{"formula": "Pd7Si", "sg": "Fm-3m", "xc": "PET-OMat-S (machine-learned potential)", "bulk modulus [GPa]": 175}
{"formula": "AgHgInTe₃", "sg": "Cm", "xc": "MACE-MPA-0 (machine-learned potential)", "bulk modulus [GPa]": 35}
{"formula": "CsHg2AlTe4", "sg": "I222", "xc": "PET-OMat-S (machine-learned potential)", "bulk modulus [GPa]": 9}
{"formula": "Gd₂Au₂In", "sg": "P4/mbm", "xc": "r²SCAN", "bulk modulus [GPa]": 85}
{"formula": "Ti2CoIrGe2", "sg": "Pmc21", "xc": "r²SCAN", "bulk modulus [GPa]": 189}
{"formula": "Rb₂TaBr₆", "sg": "Fm-3m", "case": "constrained to the Cs₂TaBr₆ lattice", "xc": "PET-MAD-S 1.6 (machine-learned potential)", "bulk modulus [GPa]": 9}
{"formula": "sudburyite (PdSb)", "sg": "P63/mmc", "xc": "GGA-PBEsol", "bulk modulus [GPa]": 122}
{"formula": "full-Heusler NbNi₂Sn", "xc": "GGA-PBEsol", "bulk modulus [GPa]": 192}
{"formula": "cadmium aluminum oxide", "sg": "P-42m", "xc": "r²SCAN", "bulk modulus [GPa]": 115}
{"formula": "CaBeSbH", "sg": "P3m1", "xc": "r²SCAN", "bulk modulus [GPa]": 56}
{"formula": "Pb₃Ge₂Sn", "sg": "I-4m2", "xc": "r²SCAN", "bulk modulus [GPa]": 40}
{"formula": "IrSb", "sg": "P6₃mc", "xc": "PET-MAD-S 1.6 (machine-learned potential)", "bulk modulus [GPa]": 91}
{"formula": "Mn₂Rh₃Ge", "sg": "P-3m1", "xc": "SevenNet-0 (machine-learned potential)", "bulk modulus [GPa]": 173}
{"formula": "uranium monoarsenide", "sg": "P6₃/mmc", "xc": "MACE-MPA-0 (machine-learned potential)", "bulk modulus [GPa]": 68, "experiment": "UAs (Fm-3m): bulk modulus = 90 GPa"}
{"formula": "PtPd₃Ni₄", "sg": "I4/mmm", "xc": "PET-OMat-S (machine-learned potential)", "bulk modulus [GPa]": 185}
{"formula": "cubic perovskite lithium metatantalate", "xc": "B3LYP", "bulk modulus [GPa]": 208, "experiment": "LiTaO3 (R3c): bulk modulus = 124.6 GPa (single crystal, 298 K, constant E, Reuss value from measured single-crystal elastic constants)"}
{"formula": "NaScAg2Cl6", "sg": "R3", "xc": "SevenNet-l3i5 (machine-learned potential)", "bulk modulus [GPa]": 26}
{"formula": "Mg₄LaGa₃", "sg": "P4/mmm", "xc": "GGA-PBEsol", "bulk modulus [GPa]": 54}
{"formula": "B3Al5As3Bi5", "sg": "R3m", "xc": "PET-MAD-S 1.6 (machine-learned potential)", "bulk modulus [GPa]": 59}
{"formula": "MnCo7", "sg": "Im-3m", "xc": "PET-OMat-S (machine-learned potential)", "bulk modulus [GPa]": 159}
{"formula": "CMn2", "sg": "P-3m1", "xc": "HSE", "bulk modulus [GPa]": 122}
{"formula": "RhNiAl₂", "sg": "Fm-3m", "xc": "r²SCAN", "bulk modulus [GPa]": 193}
{"formula": "CrIr₂Ni₉", "sg": "P4/mmm", "case": "constrained to the CrFe₂Ni₉ lattice", "xc": "GGA-PBEsol", "bulk modulus [GPa]": 316}
{"formula": "MnRhNiAl", "sg": "Pmmm", "xc": "SevenNet-0 (machine-learned potential)", "remark": "doubtful: it relaxed to a cell whose proportions differ from the given one's by over 8%", "bulk modulus [GPa]": 154}
{"formula": "Ta₂ZnC", "sg": "R-3m", "xc": "HSE", "bulk modulus [GPa]": 191}
{"formula": "MoFeIr₂", "sg": "Pmmm", "xc": "GGA-PBEsol", "remark": "not the ground state", "bulk modulus [GPa]": 303}
{"formula": "CrMg₂AuN", "sg": "P4/mmm", "xc": "GGA-PBEsol", "remark": "not the ground state", "bulk modulus [GPa]": 94}
{"formula": "MnNiS2O8", "sg": "P-3m1", "xc": "GGA-PBEsol", "bulk modulus [GPa]": 103}
{"formula": "Mo₃Si₂", "sg": "P4/mbm", "xc": "HSE", "bulk modulus [GPa]": 254}
{"formula": "PdCu₂Ag", "sg": "P4/mmm", "xc": "LDA", "bulk modulus [GPa]": 181}
{"formula": "Y₃AlO₆", "sg": "R3", "xc": "GGA-PBEsol", "bulk modulus [GPa]": 153}
{"formula": "W₄Ni₃", "sg": "P6/mmm", "xc": "MACE-MPA-0 (machine-learned potential)", "bulk modulus [GPa]": 278}